First-principles data

amorphous In-Ga-Zn oxide (In:Ga:Zn = 3:2:1), In atom (neighbours O at 2.08, 2.10, 2.12 and 2.15 Å; H at 1.98 Å; nearest metal Zn at 2.82 Å; 1.98 Å from the defect) at an O vacancy holding one H (charge +1; as H on metal; the missing O was bonded to 2 In, 1 Ga and 1 Zn; nearest metals In at 2.0 Å, In at 2.1 Å, Ga at 2.7 Å, Zn at 2.9 Å and Zn at 3.0 Å) / HSE06 on r2SCAN geometries (remark: such values missed their lab check, which had only other elements; a learned potential made the glass) / quadrupole coupling C_Q of ¹¹⁵In -162 MHz / field-gradient asymmetry η 0.56
amorphous In-Ga-Zn oxide (In:Ga:Zn = 3:1:1), In atom (bonded to 4 O; 3.36 Å from the defect) at an O vacancy holding one H (charge +1; as H on metal; the missing O was bonded to 2 In and 2 Zn; nearest metals Zn at 1.7 Å, Zn at 1.8 Å, In at 2.5 Å, In at 2.7 Å and Zn at 3.6 Å) / DFT (r2SCAN) (remark: such values missed their lab check, which had only other elements; a learned potential made the glass) / quadrupole coupling C_Q of ¹¹⁵In -137 MHz / field-gradient asymmetry η 0.66
amorphous InGaZnO4 quenched at 3 K/ps, In atom (with a share of the trapped electrons; neighbours O at 2.22, 2.22, 2.25, 2.50 and 2.58 Å; nearest metal In at 2.86 Å; 1.9 Å from the defect) at an O vacancy (charge 0; the missing O was bonded to 2 In and 2 Zn; nearest metals In at 1.9 Å, In at 1.9 Å, Zn at 2.2 Å, Zn at 2.3 Å and Ga at 3.4 Å) / HSE06 on r2SCAN geometries (remark: such values missed their lab check, which had only other elements; a learned potential made the glass; the sign means little, as η is near 1) / quadrupole coupling C_Q of ¹¹⁵In -305 MHz / field-gradient asymmetry η 0.98
indium zinc oxide (amorphous, 2 In per 1 Zn), In atom (bonded to 5 O; 3.56 Å from the defect) at an O vacancy (charge 0; the missing O was bonded to 3 In; nearest metals In at 1.7 Å, In at 2.1 Å, In at 3.4 Å, In at 3.6 Å and In at 3.8 Å) / HSE06 on r2SCAN geometries (remark: such values missed their lab check, which had only other elements; a learned potential made the glass; it may ionize in a larger cell) / quadrupole coupling C_Q of ¹¹⁵In -168 MHz
amorphous In-Ga oxide (In:Ga = 1:2), In atom (bonded to 6 O at 2.05 to 2.28 Å), defect-free, quenched sample 7 / LAK on r2SCAN geometries (remark: such values missed their lab check, which had only other elements; a learned potential made the glass) / quadrupole coupling C_Q of ¹¹⁵In -217 MHz
indium gallium oxide (amorphous, 2 In per 1 Ga), In atom (bonded to 5 O; to 6 O without the defect; 1.80 Å from the defect) at an O vacancy (charge +2; the missing O was bonded to 4 In; nearest metals In at 1.8 Å, In at 2.3 Å, In at 2.5 Å, In at 2.8 Å and Ga at 3.5 Å) / HSE06 on r2SCAN geometries (remark: such values missed their lab check, which had only other elements; a learned potential made the glass; includes a lasting rearrangement of the glass) / quadrupole coupling C_Q of ¹¹⁵In 206 MHz
indium zinc oxide (amorphous, 5 In per 1 Zn), In atom (bonded to 5 O; 3.95 Å from the defect) at an O vacancy (charge +2; the missing O was bonded to 3 In; nearest metals In at 2.3 Å, In at 2.4 Å, In at 2.4 Å, In at 3.2 Å and In at 3.5 Å) / HSE06 on r2SCAN geometries (remark: such values missed their lab check, which had only other elements; a learned potential made the glass) / quadrupole coupling C_Q of ¹¹⁵In -265 MHz
a-InGaZnO (In:Ga:Zn = 10:1:1), In atom (bonded to 5 O; 3.74 Å from the defect) at an O vacancy (charge 0; the missing O was bonded to 4 In; nearest metals In at 1.5 Å, In at 1.9 Å, In at 2.4 Å, In at 2.6 Å and In at 3.7 Å) / DFT (r2SCAN) (remark: such values missed their lab check, which had only other elements; a learned potential made the glass; includes a lasting rearrangement of the glass) / quadrupole coupling C_Q of ¹¹⁵In 163 MHz / field-gradient asymmetry η 0.80